Simulation summary

* WF6 adsorbed on the clean TiC(100) surface, adsorbed without dissociation, 0.82/nm²: vdW-DF2 (remark: at best metastable, as a reacted form is lower in r2SCAN+rVV10) shortest adsorbate–surface W–C distance 2.04 angstrom